{"formula": "Ba2PuTiO6", "sg": "Fm-3m", "xc": "r2SCAN+U", "number of electrons in occupied 5p states per Ba atom": 5.9, "occupied Ba 5p band centre relative to the VBM [eV]": -11.75, "number of electrons in occupied 6d states per Pu atom": 1.6, "occupied Pu 6d band centre relative to the VBM [eV]": -3.56, "number of electrons in occupied 5f states per Pu atom": 4.8, "occupied Pu 5f band centre relative to the VBM [eV]": -1.32}
{"formula": "ZrTi2NiIr2Al3", "sg": "Amm2", "xc": "r2SCAN", "product of resistivity and electron mean free path along the least favourable axis [×10⁻¹⁶ Ω m²]": 212}
{"formula": "rhombohedral TaNa3SeS3", "sg": "R3m, #160", "xc": "r2SCAN+rVV10 shifted to the HSE06 gap", "no(589 nm)": 1.77, "n (E ∥ c, λ = 589 nm)": 1.82}
{"formula": "tetragonal ZrScY2", "sg": "P4mm, #99", "xc": "r2SCAN", "largest sphere-integrated spin magnetic moment [μB]": 0.45}